Calculated properties

With r2SCAN, we obtain for the palladium platinum antimonide Pd3Pt2Sb2 (C2/m) a shortest Pd–Sb bond length of 2.64 Å, a shortest Pt–Sb bond length of 2.69 Å and a shortest Pd–Pt bond length of 2.76 Å.

With r2SCAN, we obtain for Mg2Co3Ni (R-3m) a shortest Co–Co distance of 2.37 Å, a shortest Co–Ni bond length of 2.45 Å and a shortest Mg–Ni bond length of 2.79 Å.

Calculations on C8H7Br2NO (P21/c) with r2SCAN+rVV10 yield a shortest H–N bond length of 1.01 Å, a shortest C–H bond length of 1.08 Å, a shortest C–O bond length of 1.24 Å, a shortest C–N bond length of 1.34 Å, a shortest C–C distance of 1.37 Å and a shortest C–Br bond length of 1.89 Å.

Calculations on trigonal selenium (P3121) with r2SCAN+rVV10 yield a shortest Se–Se distance of 2.39 Å.

With r2SCAN, we obtain for the Pd-In compound Pd5In6 (Immm) a shortest Pd–In bond length of 2.77 Å.

Calculations on the Mg-Fe-Pt compound Mg3FePt4 (P4/mmm) with r2SCAN yield a shortest Fe–Pt bond length of 2.63 Å and a shortest Mg–Pt bond length of 2.74 Å.

Calculations on scheelite-type Mo2NaNdO8 with r2SCAN yield a shortest Mo–O bond length of 1.78 Å, a shortest Nd–O bond length of 2.45 Å and a shortest Na–O bond length of 2.50 Å.

With r2SCAN+rVV10, we obtain for the palladium zirconium telluride PdZrTe2 (P3m1) a shortest Pd–Zr bond length of 2.70 Å and a shortest Pd–Te bond length of 2.71 Å.

With r2SCAN, we obtain for the Au-Zn compound Au4Zn3 (Im-3m) a shortest Au–Zn bond length of 2.68 Å.

With r2SCAN, we obtain for O19Rb2Si8Zn2 (C2) a shortest Si–O bond length of 1.59 Å, a shortest Zn–O bond length of 1.90 Å and a shortest Rb–O bond length of 2.93 Å.

With r2SCAN+rVV10, we obtain for CsP2PuS7 (P21/c) a shortest P–S bond length of 2.01 Å, a shortest Pu–S bond length of 2.87 Å and a shortest Cs–S bond length of 3.46 Å.

With r2SCAN+rVV10, we obtain for CrSSe (R3m) a shortest Cr–S bond length of 2.32 Å and a shortest Cr–Se bond length of 2.52 Å.